Simulation summary

At the r2SCAN+rVV10 level, trigonal Tb2CBrCl (#156) shows a nearest-neighbour Tb–C distance of 2.54 Å, a nearest-neighbour Tb–Cl distance of 2.76 Å and a nearest-neighbour Tb–Br distance of 2.90 Å. At the DFT-r2SCAN level, monoclinic Ba2Mg2Zn (#15) shows a nearest-neighbour Mg–Zn distance of 2.85 Å and a nearest-neighbour Ba–Zn distance of 3.57 Å. At the DFT-r2SCAN level, orthorhombic RbAgO2 (#63) shows a nearest-neighbour Ag–O distance of 2.00 Å and a nearest-neighbour Rb–O distance of 2.81 Å. According to DFT-r2SCAN, monoclinic NdAgP4O12 (#14) has a nearest-neighbour P–O distance of 1.48 Å, a nearest-neighbour Nd–O distance of 2.40 Å and a nearest-neighbour Ag–O distance of 2.47 Å. At the DFT-r2SCAN level, orthorhombic LaBiGeO5 (#61) shows a nearest-neighbour Ge–O distance of 1.75 Å, a nearest-neighbour Bi–O distance of 2.13 Å and a nearest-neighbour La–O distance of 2.45 Å. According to DFT-r2SCAN, tetragonal ZnIn14Sn (#123) has a nearest-neighbour Zn–In distance of 3.19 Å, a minimum In–In interatomic distance of 3.23 Å and a nearest-neighbour In–Sn distance of 3.28 Å. At the DFT-r2SCAN level, MgHf2Ga2 (P4/mbm) shows a minimum Ga–Ga interatomic distance of 2.46 Å, a nearest-neighbour Hf–Ga distance of 2.74 Å and a nearest-neighbour Mg–Ga distance of 2.76 Å. According to r2SCAN+U, triclinic Cu3BrF4 (#2) has a nearest-neighbour Cu–F distance of 1.87 Å and a nearest-neighbour Cu–Br distance of 2.41 Å. At the DFT-r2SCAN level, Na4Pd3RhO8 (C2/m) shows a nearest-neighbour Pd–O distance of 2.01 Å, a nearest-neighbour Rh–O distance of 2.01 Å and a nearest-neighbour Na–O distance of 2.26 Å. According to DFT-r2SCAN, tetragonal Sr2Cu6Sb5 (#139) has a nearest-neighbour Cu–Sb distance of 2.61 Å and a nearest-neighbour Sr–Sb distance of 3.48 Å. According to r2SCAN+rVV10, orthorhombic hydrogen sulfide (#57) has a nearest-neighbour H–S distance of 1.35 Å. At the DFT-r2SCAN level, monoclinic KSr2PuO6 (#14) shows a nearest-neighbour Pu–O distance of 1.98 Å, a nearest-neighbour Sr–O distance of 2.49 Å and a nearest-neighbour K–O distance of 2.54 Å. At the r2SCAN+rVV10 level, cubic Sr4P3 (#220) shows a nearest-neighbour Sr–P distance of 3.06 Å. At the DFT-r2SCAN level, monoclinic Zr6MoIn5 (#10) shows a nearest-neighbour Zr–Mo distance of 2.96 Å, a nearest-neighbour Zr–In distance of 3.00 Å and a minimum In–In interatomic distance of 3.04 Å. At the DFT-r2SCAN level, CaTaGe (P4/nmm) shows a nearest-neighbour Ta–Ge distance of 2.76 Å and a nearest-neighbour Ca–Ge distance of 3.00 Å. According to DFT-r2SCAN, monoclinic Zn5GaAl6 (#12) has a nearest-neighbour Zn–Al distance of 2.74 Å and a nearest-neighbour Ga–Al distance of 2.78 Å. At the DFT-r2SCAN level, HoMnGe (Pnma) shows a nearest-neighbour Mn–Ge distance of 2.60 Å and a nearest-neighbour Ho–Ge distance of 2.96 Å. At the r2SCAN+rVV10 level, Rb3Tm2ScTe6 (C2/m) shows a nearest-neighbour Sc–Te distance of 2.97 Å, a nearest-neighbour Tm–Te distance of 3.05 Å and a nearest-neighbour Rb–Te distance of 3.58 Å. At the DFT-r2SCAN level, Ca3Pd4As4 (Pmmm) shows a nearest-neighbour Pd–As distance of 2.42 Å, a nearest-neighbour Ca–As distance of 3.13 Å and a nearest-neighbour Ca–Pd distance of 3.14 Å. According to DFT-r2SCAN, tetragonal Sc2NbCu (#123) has a nearest-neighbour Sc–Cu distance of 2.79 Å and a nearest-neighbour Sc–Nb distance of 3.08 Å. According to DFT-r2SCAN, trigonal SrLaIrO6 (#163) has a nearest-neighbour Ir–O distance of 1.90 Å, a nearest-neighbour La–O distance of 2.39 Å and a nearest-neighbour Sr–O distance of 2.52 Å. According to DFT-r2SCAN, orthorhombic HoPdSn (#62) has a nearest-neighbour Pd–Sn distance of 2.67 Å and a nearest-neighbour Ho–Pd distance of 3.08 Å. At the DFT-r2SCAN level, NaGd(NH2)4 (C2/c) shows a nearest-neighbour N–H distance of 1.02 Å, a nearest-neighbour Gd–N distance of 2.38 Å and a nearest-neighbour Na–N distance of 2.50 Å. According to DFT-r2SCAN, monoclinic ScCuZn11 (#12) has a nearest-neighbour Cu–Zn distance of 2.50 Å, a minimum Zn–Zn interatomic distance of 2.50 Å and a nearest-neighbour Sc–Zn distance of 3.03 Å. According to DFT-r2SCAN, tetragonal Sr2Pd3GeSb4 (#115) has a nearest-neighbour Pd–Sb distance of 2.63 Å, a nearest-neighbour Ge–Sb distance of 2.77 Å and a nearest-neighbour Sr–Pd distance of 3.58 Å. At the DFT-r2SCAN level, orthorhombic Ca6RuN5 (#63) shows a nearest-neighbour Ru–N distance of 1.85 Å and a nearest-neighbour Ca–N distance of 2.40 Å. According to r2SCAN+rVV10, monoclinic Na3TmI6 (#5) has a nearest-neighbour Tm–I distance of 2.99 Å and a nearest-neighbour Na–I distance of 3.14 Å. At the DFT-r2SCAN level, orthorhombic Ca3In2Al (#65) shows a nearest-neighbour Ca–Al distance of 3.25 Å and a nearest-neighbour Ca–In distance of 3.28 Å. According to r2SCAN+rVV10, monoclinic KTlPu2Br8 (#10) has a nearest-neighbour Pu–Br distance of 2.81 Å, a nearest-neighbour K–Br distance of 3.19 Å and a nearest-neighbour Tl–Br distance of 3.22 Å. According to r2SCAN+U, monoclinic Ba8Mn8O21 (#6) has a nearest-neighbour Mn–O distance of 1.87 Å and a nearest-neighbour Ba–O distance of 2.65 Å. At the r2SCAN+rVV10 level, trigonal CsLi2AcSb2 (#164) shows a nearest-neighbour Li–Sb distance of 2.80 Å, a nearest-neighbour Ac–Sb distance of 3.43 Å and a nearest-neighbour Cs–Li distance of 3.88 Å. According to r2SCAN+rVV10, GdTbO2Br2 (P4mm) has a nearest-neighbour Tb–O distance of 2.24 Å, a nearest-neighbour Gd–O distance of 2.26 Å, a nearest-neighbour Gd–Br distance of 3.17 Å and a nearest-neighbour Tb–Br distance of 3.17 Å.